Calculated properties

With r²SCAN, we obtain for a (13-2) slab of Al3C3La2Zr4 [C2/m, No. 12] a work function of 3.32 eV.
Calculations on a (10-11) slab of NSTh2 [R-3m, No. 166] with r²SCAN yield a work function of 2.83 eV.
With r²SCAN, we obtain for the (01-18) surface of Ga2Ti4N3 [R-3m] a work function of 3.53 eV.
Calculations on a (130) slab of CaCu4Y4Zn [P4/m, No. 83] with r²SCAN yield a work function of 3.24 eV.
Calculations on a (110) slab of Os2PTb [P21/c, No. 14] with r²SCAN yield a work function of 3.07 eV.
Calculations on a (02-21) slab of Ag3MgNa2Te4 [P-3m1, No. 164] with r²SCAN yield a work function of 5.09 eV.
With r²SCAN, we obtain for the (221) surface of CoAl6 [Cmcm] (no spin) a work function of 4.29 eV.
Calculations on a (11-20) slab of CuGa4Rh2 [R3m, No. 160] with r²SCAN yield a work function of 4.72 eV.
With r²SCAN, we obtain for a (110) slab of Ni3Sc [Pmc21, No. 26] a work function of 3.65 eV.
With DFT-LDA, we obtain for a (10-11) slab of ReW3Zr2 [R-3m, No. 166] a work function of 3.37 eV.
Calculations on a (10-1) slab of N6ScZr5 [C2/m, No. 12] with r²SCAN yield a work function of 2.03 eV.
Calculations on a (332) slab of tetragonal BCr2 (spin-restricted) with r²SCAN yield a work function of 4.69 eV. When BCr2 (phase not stated) is measured, the work function is 2.58 eV (298 K).